Computed values

Formula  Case  Method  Remark  Theoretical center of gravity of the majority-spin in-gap impurity band relative to the valence-band maximum [eV]  Theoretical minimum energy E_min of the impurity-derived majority-spin gap states (vs. VBM) [eV]  Theoretical upper limit of the majority-spin band of impurity gap states above the valence-band maximum (VBM) [eV]  in-gap impurity band filling (majority spin) [%]  Cd character of the majority-spin in-gap impurity band [%]  Contribution of the atoms neighboring Cd to the majority-spin in-gap impurity band [%]
Cd-substituted 3C-SiC (F-43m) at a doping level of 1.5×10²¹ atoms/cm³ (3.12% of Si lattice positions)  periodic charge-neutral doping, pristine r2SCAN lattice constants, SOC not included  r²SCAN  not checked against measurements; the valence band edge is ill-defined  0.14  0.03  0.26  100  14  33